r²SCAN gives Ti₂Ru in P4/mmm, tetragonal a formation energy of -0.56 eV/atom.
GGA-PBEsol predicts that Ag₃In₂I₅ in C2/m, monoclinic has a bulk modulus of 29 GPa.
LDA predicts that Ga3AlAsSb3 in P3m1 has a lowest optical phonon at the zone centre (negative if imaginary) of 37.80 cm⁻¹.
PET-MAD-S 1.6 (machine-learned potential) gives MgZr₂Sn in P4/mmm, tetragonal (remark: without LO-TO splitting) a highest zone-center phonon frequency of 270 cm-1.
r²SCAN gives HgGaAlTe₄ in I-4, tetragonal a lattice constant a of 6.214 Å, a lattice constant c of 11.93 Å, a density of 5.825 g/cm³, a mean distance to the nearest neighbour of 2.668 Å and a mean distance from Te to its 3 nearest neighbours of 2.709 Å.
GFN1-xTB (tight binding) gives In₃GaAlP₅ in Cm, monoclinic a volume of 24.3 Å³/atom.
PET-OMat-S (machine-learned potential) gives AgSn₃ in P4/mmm, tetragonal a bulk modulus of 54 GPa.
MACE-MPA-0 (machine-learned potential) gives La2RuGaSb in P4/mmm a lowest optical phonon at the zone centre (negative if imaginary) of 27.16 cm⁻¹.